DFT results

Q: What does ωB97M-V without VV10//ωB97X-D3(BJ) give for gaseous Sn(OH)(acac) (name: (acetylacetonato)(hydroxo)tin)?
A: The dipole moment is 3.93 D.

Q: What does ωB97M-V without VV10//ωB97X-D3(BJ) give for gaseous CHF2CF2CHF2 (name: 1,1,2,2,3,3-hexafluoropropane)?
A: The dipole moment is 1.58 D and the mean static electronic polarizability is 6.54 Å³.

Task: estimate the PBE0-D3(BJ) result for gaseous Pd(PMe3)4.
Answer: dipole moment 0.00 D, HOMO energy -4.55 eV, calculated HOMO-LUMO gap 4.22 eV, zero-point energy 1195.5 kJ/mol, standard entropy at 298 K 802 J/(mol K) and harmonic wavenumber of the strongest infrared band 946 cm-1

Task: estimate the PBE0-D3(BJ) result for gaseous SiMe2.
Answer: dipole moment 1.38 D, HOMO energy -5.96 eV, calculated HOMO-LUMO gap 3.87 eV, zero-point energy 186.0 kJ/mol, standard entropy at 298 K 302 J/(mol K) and harmonic wavenumber of the strongest infrared band 660 cm-1

Q: What does ωB97X-D3(BJ) give for gaseous CrO2(CH3)Cl (remark: a species has a lower, rearranged form)?
A: The dipole moment is 2.36 D.

Q: What does ωB97M-V without VV10//ωB97X-D3(BJ) give for gaseous GaMe3(SMe2) (name: (dimethyl sulfide)trimethylgallium)?
A: The dipole moment is 3.77 D.

Q: What does ωB97M-V without VV10//ωB97X-D3(BJ) give for gaseous RhHCl2 (name: dichlorohydridorhodium) (remark: a ground state's spin is unsure)?
A: The dipole moment is 0.21 D.

Task: estimate the ωB97X-D3(BJ) result for gaseous Nb((CH3)3CNH)(N(CH3)2)3Cl.
Answer: dipole moment 4.53 D

Task: estimate the scalar-relativistic r2SCAN result for an isolated neutral Li–Cs atom pair (lowest electronic state found, positive if the Cs end is positive).
Answer: dipole moment (0.35 Å apart) 1.87 D, dipole moment (0.4 Å apart) 1.84 D, dipole moment (0.45 Å apart) 4.33 D, dipole moment (0.5 Å apart) 3.89 D, dipole moment (0.6 Å apart) 0.72 D and dipole moment (0.7 Å apart) -0.01 D

Q: What does ωB97X-D3(BJ) give for gaseous MoO(OH)ClI2?
A: The dipole moment is 1.48 D.

Q: What does ωB97M-V without VV10//ωB97X-D3(BJ) give for gaseous MnO2 (name: manganese dioxide)?
A: The dipole moment is 2.99 D.

Task: estimate the PBE0-D3(BJ) result for gaseous Ga(MeCp)3.
Answer: dipole moment 0.55 D, HOMO energy -5.97 eV, calculated HOMO-LUMO gap 5.17 eV, zero-point energy 872.8 kJ/mol, standard entropy at 298 K 614 J/(mol K) and harmonic wavenumber of the strongest infrared band 847 cm-1

Task: estimate the scalar-relativistic r2SCAN result for an isolated neutral Mn–Rb atom pair (lowest electronic state found, positive if the Rb end is positive).
Answer: dipole moment (0.6 Å apart) 2.65 D, dipole moment (0.7 Å apart) 2.25 D, dipole moment (0.8 Å apart) 0.68 D, dipole moment (0.9 Å apart) 0.19 D, dipole moment (1 Å apart) 0.11 D and dipole moment (1.1 Å apart) -0.54 D

Task: estimate the ωB97X-D3(BJ) result for gaseous Mo(OSi(OSiH3)3)Cl4.
Answer: dipole moment 3.29 D

Q: What does scalar-relativistic r2SCAN give for an isolated neutral Al–Zn atom pair (lowest electronic state found, positive if the Zn end is positive)?
A: The dipole moment (1.8 Å apart) is 0.57 D, the dipole moment (2 Å apart) is 0.60 D, the dipole moment (2.2 Å apart) is 0.58 D and the dipole moment (2.4 Å apart) is 0.54 D.

Q: What does PBE0-D3(BJ) give for gaseous Ti(SiH3)4 (remark: a species has a lower, rearranged form)?
A: The dipole moment is 0.01 D, the HOMO energy is -7.31 eV, the calculated HOMO-LUMO gap is 4.07 eV, the zero-point energy is 242.8 kJ/mol, the standard entropy at 298 K is 514 J/(mol K) and the harmonic wavenumber of the strongest infrared band is 795 cm-1.

Task: estimate the scalar-relativistic r2SCAN result for an isolated pair of neutral B and S atoms (lowest electronic state found, positive if the S end is positive).
Answer: dipole moment (1.3 Å apart) 0.07 D and dipole moment (1.4 Å apart) -0.23 D

Task: estimate the PBE0-D3(BJ) result for gaseous Ru(PF3)4.
Answer: dipole moment 1.32 D, HOMO energy -7.09 eV, calculated HOMO-LUMO gap 3.82 eV, zero-point energy 113.5 kJ/mol, standard entropy at 298 K 626 J/(mol K) and harmonic wavenumber of the strongest infrared band 910 cm-1

Q: What does ωB97X-D3(BJ) give for gaseous AlH2(hfac) (hfac: hexafluoroacetylacetonate)?
A: The dipole moment is 2.13 D.

Task: estimate the scalar-relativistic r2SCAN result for an isolated neutral Co–Y atom pair (lowest electronic state found, positive if the Y end is positive).
Answer: dipole moment (0.6 Å apart) 0.05 D, dipole moment (0.7 Å apart) 0.58 D, dipole moment (0.8 Å apart) 1.26 D, dipole moment (0.9 Å apart) 2.21 D, dipole moment (1 Å apart) 2.73 D and dipole moment (1.1 Å apart) 2.96 D

Q: What does scalar-relativistic r2SCAN give for an isolated neutral Ne–W atom pair (lowest electronic state found, positive if the W end is positive)?
A: The dipole moment (0.6 Å apart) is -2.08 D, the dipole moment (0.7 Å apart) is -2.16 D, the dipole moment (0.8 Å apart) is -2.71 D, the dipole moment (0.9 Å apart) is -3.02 D, the dipole moment (1 Å apart) is -2.81 D and the dipole moment (1.1 Å apart) is -2.46 D.

Task: estimate the ωB97M-V without VV10//ωB97X-D3(BJ) result for gaseous Ru(allyl)(cod) (name: (allyl)(1,5-cyclooctadiene)ruthenium).
Answer: dipole moment 0.88 D

Q: What does scalar-relativistic r2SCAN give for an isolated pair of neutral B and N atoms (lowest electronic state found, positive if the N end is positive)?
A: The dipole moment (0.05 Å apart) is 0.15 D, the dipole moment (0.07 Å apart) is 0.22 D, the dipole moment (0.1 Å apart) is 0.07 D, the dipole moment (0.125 Å apart) is -0.86 D, the dipole moment (0.15 Å apart) is 0.94 D and the dipole moment (0.2 Å apart) is 2.52 D.

Q: What does scalar-relativistic r2SCAN give for an isolated neutral K–La atom pair (lowest electronic state found, positive if the La end is positive)?
A: The dipole moment (0.6 Å apart) is -1.06 D, the dipole moment (0.7 Å apart) is -1.15 D, the dipole moment (0.8 Å apart) is 0.50 D, the dipole moment (0.9 Å apart) is 1.76 D, the dipole moment (1 Å apart) is 2.86 D and the dipole moment (1.1 Å apart) is 3.54 D.

Q: What does scalar-relativistic r2SCAN give for an isolated neutral Rh–Ir atom pair (lowest electronic state found, positive if the Ir end is positive)?
A: The dipole moment (1.5 Å apart) is 0.22 D, the dipole moment (1.6 Å apart) is 0.16 D, the dipole moment (1.8 Å apart) is -1.73 D, the dipole moment (2 Å apart) is -1.23 D and the dipole moment (2.2 Å apart) is -1.69 D.

Task: estimate the PBE0-D3(BJ) result for gaseous AlF3(PH3).
Answer: dipole moment 5.70 D, HOMO energy -9.91 eV, calculated HOMO-LUMO gap 8.99 eV, zero-point energy 91.2 kJ/mol, standard entropy at 298 K 357 J/(mol K) and harmonic wavenumber of the strongest infrared band 889 cm-1

Task: estimate the scalar-relativistic r2SCAN result for an isolated neutral Mn–Rh atom pair (lowest electronic state found, positive if the Rh end is positive).
Answer: dipole moment (1.2 Å apart) -0.40 D, dipole moment (1.3 Å apart) -0.39 D, dipole moment (1.4 Å apart) -0.42 D, dipole moment (1.5 Å apart) 0.38 D, dipole moment (1.6 Å apart) 0.20 D and dipole moment (1.8 Å apart) -0.11 D

Q: What does scalar-relativistic r2SCAN give for an isolated neutral B–Mg atom pair (lowest electronic state found, positive if the Mg end is positive)?
A: The dipole moment (0.7 Å apart) is 0.63 D, the dipole moment (0.8 Å apart) is 0.78 D, the dipole moment (0.9 Å apart) is 0.94 D, the dipole moment (1 Å apart) is 1.12 D, the dipole moment (1.1 Å apart) is 1.33 D and the dipole moment (1.2 Å apart) is 1.63 D.

Task: estimate the ωB97M-V without VV10//ωB97X-D3(BJ) result for gaseous ZrH2F2 (name: difluorodihydridozirconium).
Answer: dipole moment 0.29 D

Task: estimate the PBE0-D3(BJ) result for gaseous W(NtBu)2F2.
Answer: dipole moment 2.99 D, HOMO energy -7.11 eV, calculated HOMO-LUMO gap 6.05 eV, zero-point energy 677.8 kJ/mol, standard entropy at 298 K 550 J/(mol K) and harmonic wavenumber of the strongest infrared band 1308 cm-1

Q: What does ωB97M-V without VV10//ωB97X-D3(BJ) give for gaseous SiMe2(OH)2 (name: dihydroxydimethylsilane)?
A: The dipole moment is 0.28 D.

Task: estimate the scalar-relativistic r2SCAN result for an isolated neutral Rb–Ag atom pair (lowest electronic state found, positive if the Ag end is positive).
Answer: dipole moment (2.2 Å apart) -6.71 D, dipole moment (2.4 Å apart) -7.08 D and dipole moment (2.6 Å apart) -7.50 D